Computed values

compound	case	method	remark	result
clean m-ZrO2(-111)	Cl atom (in CH3Cl2Si; bonded to Si, and to Zr of the surface; one of 2 alike) of reacted SiMeCl3 (split into CH3Cl2Si (on O and Zr) and Cl (on Zr)), coverage 0.75 per nm²	HSE06 ΔSCF on r2SCAN+rVV10 geometries	not checked against measurements; other products may be lower	core-level Cl 2p3/2 binding-energy shift (relative to Cl bonded to Si in gaseous SiMeCl3) -0.87 eV
adsorbate-free Al (111) facet	Cl atom (in Cl4W; bonded to W; one of 2 alike) of the adsorbed product of the step WCl5 → WCl4* + Cl*, coverage 0.91 per nm²	r2SCAN ΔSCF on r2SCAN+rVV10 geometries	not checked against measurements; the product may have lower forms	BE(Cl 2p3/2) + Φ(adsorbate-free surface) − BE(Cl 2p3/2, Cl bonded to H in HCl gas) -5.18 eV; Cl 2p3/2 BE shift, initial-state part (adsorbate-free surface WF added, reference: Cl bonded to H in gas-phase HCl) -1.07 eV; Cl 2p3/2 BE shift due to final-state effects, referenced to Cl bound to H in HCl vapor (WF of the adsorbate-free surface added to the BE) -4.11 eV
hydroxyl-terminated wurtzite ZnO(0001) with bridging OH at a surface density of 5.6 nm⁻²	Cl atom (in ClH2Si; bonded to Si) of reacted SiH2Cl2 (split into ClH2Si (on O) and Cl (on Zn)), coverage 0.92 per nm²	r2SCAN ΔSCF on r2SCAN+rVV10 geometries	not checked against measurements; the slab has an unscreened polarization field; other products may be lower	Cl 2p3/2 XPS chemical shift referenced to the Cl atom bonded to Si in the free SiH2Cl2 molecule -3.30 eV; initial-state contribution to the chlorine 2p3/2 chemical shift from chlorine bonded to silicon in SiH2Cl2 vapour -1.94 eV; final-state effect on the Cl 2p3/2 core-electron binding energy shift from Cl bonded to Si in gaseous SiH2Cl2 -1.36 eV
bare monoclinic HfO2(-111)	Cl atom (bonded to Mo; 4.0 Å above the adsorbate-free surface's top heavy atom) of intact adsorbed MoOCl4, coverage 0.76 per nm²	PBEsol ΔSCF on r2SCAN+rVV10 geometries	not checked against measurements; less sure, as electrons probably drifted into a level that the hole pulls down	Cl 2p3/2 XPS chemical shift referenced to the Cl atom bonded to Mo in the free MoOCl4 molecule -1.98 eV